Task: estimate the r2SCAN+rVV10 result for a (0001)-oriented surface of Al2CsLa3Si2Te2 [R-3m, no. 166].
Answer: WF 0.95 eV

Q: What does r²SCAN give for Ge7Ru13Ti8 [Cm, no. 8] (remark: the magnetic order is undecided)?
A: The largest local moment is 1.08 μ_B, the magnetization is 0.00 T, the magnitude of the spin polarization at the Fermi level is 0.00 % and the energy of the lowest non-ferromagnetic order relative to the ferromagnetic state is -4 meV per magnetic atom.

Q: What does r²SCAN give for the (010) surface of La4CrHfRu2O12 [P21/c]?
A: The γ_surf is 1.35 J m-2.

Q: What does r2SCAN+D4 give for Ge2La5Se2 [P-3m1, no. 164]?
A: The crystallographic density D_x is 5.76 g/cm^3 and the density of states at the Fermi energy is 0.489 per eV per atom.

Task: estimate the r²SCAN result for Ba3MgO9TiW [P63mc, no. 186].
Answer: bulk modulus B 120 GPa

Task: estimate the r²SCAN result for AsGa36N35 [P3m1, no. 156].
Answer: crystallographic density D_x 6.11 g/cm^3 and cohesive energy of the solid 4.39 eV atom⁻¹

Q: What does r2SCAN+rVV10 give for a (101)-oriented surface of AlGdS24Sc22Te12 [Pmm2, no. 25]?
A: The γ_surf is 0.61 J m-2.

Q: What does r²SCAN give for Cl2F2Sn [I41/a, no. 88]?
A: The net magnetic moment μ is 0.00 μB per atom.

Q: What does r2SCAN+rVV10 give for a (100)-oriented surface of AcTe2 [P21/c, no. 14]?
A: The ionisation energy is 4.78 eV.

Task: estimate the r2SCANh result for C24Ca11Th [C2/m, no. 12].
Answer: formation enthalpy -0.14 eV atom⁻¹

Task: estimate the r²SCAN result for AlCu3Lu2S6 [P31m, no. 157].
Answer: formation enthalpy -1.29 eV atom⁻¹

Q: What does r²SCAN give for a (0001)-oriented surface of palmierite-type Ba3O8V2?
A: The H2O adsorption energy is -0.79 eV.

Q: What does r²SCAN give for Bi4CaGd4O13 [C2/m, no. 12]?
A: The ⟨γ⟩_Wulff is 0.47 J m-2, the area fraction of the dominant facet family in the Wulff shape is 39 %, the degree of flatness of the equilibrium particle shape is 1.57, the Wulff shape elongation is 1.32, the sphericity (Wulff construction) is 0.84 and the formation energy E_f of 5 nm NPs is -2.464 eV atom⁻¹.

Task: estimate the r²SCAN result for CuPtS2 [Pmmm, no. 47].
Answer: crystallographic density D_x 7.27 g/cm^3, decomposition energy ΔE_d (compound minus competing phases) 78 meV per atom, cohesive energy of the solid 4.21 eV atom⁻¹ and density of states at the Fermi energy 0.33 per eV per atom

Q: What does r²SCAN give for O48Si23Tc [C2, no. 5]?
A: The atomic volume is 12.8 Å³ per atom.

Task: estimate the r²SCAN result for orthorhombic LaO3Ti [Pnma, no. 62].
Answer: bulk modulus B 172 GPa